{"compound": "PbO2", "space_group": "I4/m", "method": "DFT-r2SCAN", "computed min. direct gap (incl. SOC) [eV]": 0.87}
{"compound": "K2LaBiS4", "space_group": "P2/m", "method": "r2SCAN+rVV10", "computed min. direct gap (incl. SOC) [eV]": 2.04}